formula & case & functional & remark & activation barrier from the separately adsorbed reactants [eV] \\
\hline
*CHCCHCHCHCC + *O → *CCCHCHCHCC + *OH on Rh(100) & - & rev-vdW-DF2 & this method missed its lab check & 1.32 \\
*CH2CH2CO + *O → *CHCH2CO + *OH on Ir(100) & - & RPBE//rev-vdW-DF2 & - & 1.17 \\
the reaction Zr(CH3)Cl3* + H* → ZrCl3* + CH4* on Al-terminated D023-ZrAl3(110) & - & RPBE//rev-vdW-DF2 & - & 0.82 \\
the reaction Ru(acac)2(CO)2* + O* → Ru(CH3C(O)CHC(CH2)O)(acac)(CO)2* + OH* on Ru(0001) precovered with 7.5 O per nm² & 1.59 nm² cell, acac: acetylacetonate & rev-vdW-DF2 & this method missed its lab check on clean surfaces' barriers & 1.05 \\